First-principles data

At the GGA-PBEsol level, rhombohedral LuCr₂AlO₆ in R3 shows a lowest zone-centre optic mode frequency (negative when imaginary) of 149.7 cm-1.
According to GGA-PBEsol, rhombohedral ordered Cd₀.₅Zn₀.₅Te in R3m has a lowest zone-centre optic mode frequency (negative when imaginary) of 33.76 cm-1.
At the MACE-MPA-0 (machine-learned potential) level, tetragonal La₂Rh₄PdAs₃ in P4̄m2 shows a lowest zone-centre optic mode frequency (negative when imaginary) of -36.68 cm-1.
According to PET-OMat-S (machine-learned potential), rhombohedral Pb₃Mg₂Se₂Te₃ in R3m has a lowest zone-centre optic mode frequency (negative when imaginary) of 30.76 cm-1.